DFT results

Cr8Al (space group I4/mmm, tetragonal), -1% axial strain in the [001] direction | PET-OMat-S (machine-learned potential) | total energy per atom referenced to zero strain 1.211 meV/atom | uniaxial stress (tension positive) -3.318 GPa
RuAsSe (space group P2_1, monoclinic), ε_biax = +3% in the (001) plane | DFT (r2SCAN) | total energy per atom referenced to zero strain 31.08 meV/atom | average in-plane stress (tensile positive) 8.916 GPa
Cr3Si-type V3Ni, ε_biax = +1.2% in the (001) plane | MEAM (force field) | total energy per atom referenced to zero strain 3.756 meV/atom | average in-plane stress (tensile positive) 3.751 GPa
IrRhSi2 (space group P21/m), -1% biaxial strain in the (010) plane | DFT (r2SCAN) | total energy per atom referenced to zero strain 2.621 meV/atom | average in-plane stress (tensile positive) -3.196 GPa
Cr3Ni (space group Pm-3n, cubic), ε_biax = -0.5% in the (001) plane | MEAM (force field) | total energy per atom referenced to zero strain 0.965 meV/atom | average in-plane stress (tensile positive) -2.588 GPa
Sn2Si4C3Ge3 (space group Pmm2), +1% biaxial strain in the (010) plane | DFT (r2SCAN) | total energy per atom referenced to zero strain 2.198 meV/atom | average in-plane stress (tensile positive) 2.133 GPa
CuMnO2 (space group P-1), +2% biaxial strain in the (001) plane | DFT (r2SCAN) (remark: doubtful) | total energy per atom referenced to zero strain 5.263 meV/atom
Si2GeSn (space group P2/m), +1% biaxial strain in the (010) plane | GFN1-xTB (tight binding) | total energy per atom referenced to zero strain 1.974 meV/atom | average in-plane stress (tensile positive) 1.277 GPa
InGa7Te2Se6 (space group P3m1, trigonal), (0001) plane strained biaxially by +2.4%, remaining dimensions unchanged | r²SCAN+D3(BJ) | total energy per atom referenced to zero strain 9.755 meV/atom | average in-plane stress (tensile positive) 2.475 GPa
ZrSiC2 (space group P3m1, trigonal), (0001) plane strained biaxially by +1.5%, remaining dimensions unchanged | MACE-MPA-0 (machine-learned potential) | total energy per atom referenced to zero strain 5.645 meV/atom | average in-plane stress (tensile positive) 4.371 GPa
InSnO3 (space group P-31m), -2.4% biaxial strain in the (0001) plane, other dimensions held | PET-OMat-S (machine-learned potential) | total energy per atom referenced to zero strain 13.51 meV/atom | average in-plane stress (tensile positive) -5.359 GPa
Y2HfO5 (space group Cmcm, orthorhombic), ε_biax = +2.4% in the (001) plane | PET-OMat-S (machine-learned potential) | total energy per atom referenced to zero strain 15.49 meV/atom | average in-plane stress (tensile positive) 6.365 GPa
hexagonal Li3Sb (space group P6_3/mmc, hexagonal), (0001) plane strained biaxially by +3.6%, remaining dimensions unchanged | rSCAN | total energy per atom referenced to zero strain 12.41 meV/atom | average in-plane stress (tensile positive) 2.686 GPa
PbSn2Mg2Te5 (space group I4mm, tetragonal), +3% axial strain in the [110] direction | TPSS | total energy per atom referenced to zero strain 7.819 meV/atom | uniaxial stress (tension positive) 2.608 GPa
Ni3AuSn2 (space group P6_3/mmc, hexagonal), (0001) plane strained biaxially by +1.5%, remaining dimensions unchanged | MACE-MPA-0 (machine-learned potential) | total energy per atom referenced to zero strain 6.241 meV/atom | average in-plane stress (tensile positive) 3.763 GPa
Cu2CdSiTe4 (space group Ama2), +6.75% shear strain between [100] and [010] | DFT (PBEsol) | total energy per atom referenced to zero strain 5.765 meV/atom | σ_shear 0.994 GPa